First-principles data

crystal; symmetry; functional; result
AlB4N3P2; R3m; r2SCAN; conduction-band effective mass 0.42 mₑ
Sr4Ni3As; Pmm2; r2SCAN+rVV10; heat of formation -0.30 eV/atom